{"compound": "4H-silicon carbide", "space_group": "P6_3mc", "system": "H_i–V_C pair, quasi-cubic (k) C site, total magnetic moment 1 μB for q = +2 and 0 μB for q = +1, metastable configuration for q = +2", "method": "HISS", "remark": "one charge is never the lowest (negative U); other motions may carry the capture; one vibration describes it poorly; such barriers missed their lab check, and real ones can be far lower", "Marcus capture barrier (electron capture at charge +2) [eV]": 0.84}
{"compound": "zinc-blende ZnS", "space_group": "F-43m", "system": "S on Zn's site, net spin 1 μB at charge +1 and 0 μB at charge 0", "method": "DD-r2SCAN", "remark": "the carrier changes its orbital on the way; such barriers missed their lab check, and real ones can be far lower", "Marcus capture barrier (hole capture at charge 0) [eV]": 0.05}
{"compound": "rutile germania", "space_group": "P4_2/mnm", "system": "point defect N_O, total spin moment of 1 μB in the +2 charge state and 0 μB in the +1 charge state, with a metastable structure in the +2 charge state", "method": "DD-r2SCAN", "remark": "one charge is never the lowest (negative U); from an extrapolated curve; such barriers missed their lab check, and real ones can be far lower", "Marcus capture barrier (electron capture at charge +2) [eV]": 0.33, "classical capture barrier from the configuration-coordinate curves (hole capture at charge +1) [eV]": 0.07, "Marcus capture barrier (hole capture at charge +1) [eV]": 0.08}
{"compound": "zinc-blende cadmium telluride", "space_group": "F-43m", "system": "point defect Re_Cd, total spin moment of 0 μB in the +1 charge state and 1 μB in the 0 charge state, with a metastable structure in the 0 charge state", "method": "DD-r2SCAN", "remark": "a lower electronic state was found; such barriers missed their lab check, and real ones can be far lower", "Marcus capture barrier (electron capture at charge +1) [eV]": 0.03, "classical capture barrier from the configuration-coordinate curves (hole capture at charge 0) [eV]": 1.15, "Marcus capture barrier (hole capture at charge 0) [eV]": 1.24}
{"compound": "α-aluminum oxide", "space_group": "R-3c", "system": "point defect As_O, total spin moment of 1 μB in the +4 charge state and 0 μB in the +3 charge state", "method": "HSE06", "remark": "it has rearranged away from the named sites; an unsure charge correction; such barriers missed their lab check, and real ones can be far lower", "Marcus capture barrier (electron capture at charge +4) [eV]": 1.95, "classical capture barrier from the configuration-coordinate curves (hole capture at charge +3) [eV]": 0.44, "Marcus capture barrier (hole capture at charge +3) [eV]": 0.31}
{"compound": "zinc-blende Si0.5Ge0.5", "system": "V_Si–P_Si pair, ordered alloy, total magnetic moment 2 μB for q = -1 and 1 μB for q = -2", "method": "HISS", "remark": "the same atoms are lower as another defect; the spin is unsure; such barriers missed their lab check, and real ones can be far lower", "Marcus capture barrier (electron capture at charge -1) [eV]": 0.00, "Marcus capture barrier (hole capture at charge -2) [eV]": 1.00}
{"compound": "monoclinic zirconium dioxide", "system": "point defect Se_O, O sublattice position coordinated by 4 Zr atoms, mean separation 2.21 Å, total spin magnetization 0 μB (charge state +6), 1 μB (charge state +5), metastable state of the +6 defect", "method": "HISS", "remark": "it has rearranged away from the named sites; one charge is never the lowest (negative U); an unsure charge correction; other motions may carry the capture; the carrier changes its orbital on the way; one vibration describes it poorly; such barriers missed their lab check, and real ones can be far lower", "Marcus capture barrier (electron capture at charge +6) [eV]": 0.31}
{"compound": "diamond cubic silicon", "space_group": "Fd-3m", "system": "Cl_i–As_Si pair, total spin moment of 1 μB in the +1 charge state and 0 μB in the 0 charge state, with a metastable structure in the 0 charge state", "method": "HISS", "remark": "one charge is never the lowest (negative U); other motions may carry the capture; one vibration describes it poorly; such barriers missed their lab check, and real ones can be far lower", "Marcus capture barrier (hole capture at charge 0) [eV]": 0.55}
{"compound": "2H-tungsten disulphide", "system": "point defect V_S, total spin moment of 0 μB in the 0 charge state and 1 μB in the -1 charge state", "method": "HSE06", "remark": "such barriers missed their lab check, and real ones can be far lower", "Marcus capture barrier (electron capture at charge 0) [eV]": 0.28, "Marcus capture barrier (hole capture at charge -1) [eV]": 2.28}
{"compound": "alpha-quartz silicon dioxide", "system": "Sn_Si–P_Si pair, total spin moment of 0 μB in the +1 charge state and 1 μB in the 0 charge state", "method": "DD-r2SCAN", "remark": "one vibration describes it poorly; such barriers missed their lab check, and real ones can be far lower", "Marcus capture barrier (hole capture at charge 0) [eV]": 2.27}
{"compound": "zinc-blende gallium antimonide", "space_group": "F-43m", "system": "point defect V_Sb, total spin moment of 1 μB in the 0 charge state and 0 μB in the -1 charge state", "method": "r2SCAN", "remark": "one charge is never the lowest (negative U); the same atoms are lower as another defect; one vibration describes it poorly; from an extrapolated curve; such barriers missed their lab check, and real ones can be far lower", "Marcus capture barrier (electron capture at charge 0) [eV]": 0.01, "classical capture barrier from the configuration-coordinate curves (hole capture at charge -1) [eV]": 0.05, "Marcus capture barrier (hole capture at charge -1) [eV]": 0.02}
{"compound": "rhombohedral perovskite LAO", "system": "point defect Ni_Al, total spin moment of 0 μB in the +1 charge state and 1 μB in the 0 charge state", "method": "r2SCAN", "remark": "such barriers missed their lab check, and real ones can be far lower", "Marcus capture barrier (electron capture at charge +1) [eV]": 1.38, "classical capture barrier from the configuration-coordinate curves (hole capture at charge 0) [eV]": 0.01, "Marcus capture barrier (hole capture at charge 0) [eV]": 0.00}
{"compound": "C", "space_group": "Fd-3m", "system": "Y on C's site, net spin 1 μB at charge +2 and 0 μB at charge +1", "method": "DD-r2SCAN", "remark": "may be a broken-symmetry spin state; the spin is unsure; the carrier changes its orbital on the way; such barriers missed their lab check, and real ones can be far lower", "Marcus capture barrier (hole capture at charge +1) [eV]": 0.01}
{"compound": "MgO", "space_group": "Fm-3m", "system": "Nb on Mg's site, net spin 1 μB at charge +2 and 2 μB at charge +1", "method": "HISS", "remark": "the carrier changes its orbital on the way; such barriers missed their lab check, and real ones can be far lower", "Marcus capture barrier (electron capture at charge +2) [eV]": 0.98, "Marcus capture barrier (hole capture at charge +1) [eV]": 1.44}
{"compound": "wurtzite GaN", "space_group": "P63mc", "system": "Li on Ga's site next to Mg on Ga's site, net spin 1 μB at charge 0 and 2 μB at charge -1, in a metastable form at charge -1", "method": "r2SCAN", "remark": "the spin is unsure; from an extrapolated curve; such barriers missed their lab check, and real ones can be far lower", "Marcus capture barrier (electron capture at charge 0) [eV]": 0.13, "classical capture barrier from the configuration-coordinate curves (hole capture at charge -1) [eV]": 0.50, "Marcus capture barrier (hole capture at charge -1) [eV]": 0.32}
{"compound": "ordered Hf0.5Zr0.5O2", "space_group": "Pc", "system": "H_i–V_O pair, on the O sublattice with 2 Hf and 1 Zr neighbours, average bond length 2.11 Å, total magnetization 0 μB for q = +3 and 1 μB for q = +2", "method": "HSE06", "remark": "one charge is never the lowest (negative U); the pair isn't bound at some charges; such barriers missed their lab check, and real ones can be far lower", "Marcus capture barrier (electron capture at charge +3) [eV]": 0.10}
{"compound": "wurtzite AlN", "space_group": "P63mc", "system": "Re on Al's site, net spin 1 μB at charge +3 and 2 μB at charge +2", "method": "DD-r2SCAN", "remark": "such barriers missed their lab check, and real ones can be far lower", "Marcus capture barrier (hole capture at charge +2) [eV]": 0.00}
{"compound": "wurtzite zinc(II) oxide", "system": "H_i–N_O pair, total spin moment of 1 μB in the +1 charge state and 0 μB in the 0 charge state, with a metastable structure in the +1 charge state", "method": "HSE06", "remark": "from an extrapolated curve; such barriers missed their lab check, and real ones can be far lower", "Marcus capture barrier (electron capture at charge +1) [eV]": 0.74, "classical capture barrier from the configuration-coordinate curves (hole capture at charge 0) [eV]": 0.09, "Marcus capture barrier (hole capture at charge 0) [eV]": 0.11}
{"compound": "beta-silicon nitride", "space_group": "P6_3/m", "system": "V_N–C_N pair, N sites: CN = 3 to Si, d_avg = 1.73 Å, and CN = 3 to Si, d_avg = 1.74 Å, M = 0 μB (q = 0), 1 μB (q = -1)", "method": "DD-r2SCAN", "remark": "one vibration describes it poorly; such barriers missed their lab check, and real ones can be far lower", "Marcus capture barrier (electron capture at charge 0) [eV]": 0.36, "Marcus capture barrier (hole capture at charge -1) [eV]": 1.18}
{"compound": "hexagonal lanthana", "space_group": "P-3m1", "system": "point defect Sb_La, total spin moment of 0 μB in the +2 charge state and 1 μB in the +1 charge state, with a metastable structure in the +1 charge state", "method": "DD-r2SCAN", "remark": "one charge is never the lowest (negative U); one vibration describes it poorly; such barriers missed their lab check, and real ones can be far lower", "Marcus capture barrier (electron capture at charge +2) [eV]": 0.00}
{"compound": "baddeleyite-type hafnia", "system": "V_O–Ti_Hf pair, at the O site with 4 Hf neighbors (average distance 2.20 Å), spin moment 1 μB in the -1 charge state and 2 μB in the -2 charge state", "method": "DD-r2SCAN", "remark": "such barriers missed their lab check, and real ones can be far lower", "Marcus capture barrier (electron capture at charge -1) [eV]": 0.01}
{"compound": "zinc-blende gallium(III) phosphide", "system": "point defect Sb_Ga, total spin moment of 0 μB in the +2 charge state and 1 μB in the +1 charge state", "method": "DD-r2SCAN", "remark": "such barriers missed their lab check, and real ones can be far lower", "Marcus capture barrier (electron capture at charge +2) [eV]": 0.98, "classical capture barrier from the configuration-coordinate curves (hole capture at charge +1) [eV]": 0.57, "Marcus capture barrier (hole capture at charge +1) [eV]": 0.52}
{"compound": "zinc-blende gallium(III) arsenide", "space_group": "F-43m", "system": "V_As–Si_As pair, total spin moment of 1 μB in the +1 charge state and 0 μB in the 0 charge state", "method": "HISS", "remark": "one charge is never the lowest (negative U); other motions may carry the capture; one vibration describes it poorly; from an extrapolated curve; such barriers missed their lab check, and real ones can be far lower", "Marcus capture barrier (electron capture at charge +1) [eV]": 0.10}
{"compound": "InGaZnO4", "space_group": "P2/m", "system": "Al on Ga's site next to a vacancy of Zn, with its cations ordered, net spin 1 μB at charge -1 and 0 μB at charge -2", "method": "r2SCAN", "remark": "one charge is never the lowest (negative U); from an extrapolated curve; such barriers missed their lab check, and real ones can be far lower", "Marcus capture barrier (electron capture at charge -1) [eV]": 0.52, "classical capture barrier from the configuration-coordinate curves (hole capture at charge -2) [eV]": 0.02, "Marcus capture barrier (hole capture at charge -2) [eV]": 0.01}